First-principles data

We ran GGA-PBEsol on tetragonal Ba$_{2}$SnTiO$_{6}$ (space group P4/mmm, No. 123) ((110)-plane biaxial strain: +1%) and found that its lattice strain Δd/d$_{0}$ of the (110) planes is -0.602 %.
When tetragonal NbZr$_{2}$O$_{6}$ (space group I4/mmm, No. 139) ((110)-plane biaxial strain: +2.4%) is calculated with GGA-PBEsol, the lattice strain Δd/d$_{0}$ of the (110) planes is -1.157 %.
We ran r²SCAN on AlB3N4 (space group P-4m2) (+1.5% biaxial strain in the (110) plane) and found that its lattice strain Δd/d$_{0}$ of the (110) planes is -0.982 %.
When tetragonal Fe$_{6}$PtCo (space group P4/mmm, No. 123) ((110)-plane biaxial strain: +3%) is calculated with GGA-PBEsol, the lattice strain Δd/d$_{0}$ of the (110) planes is -3.366 %.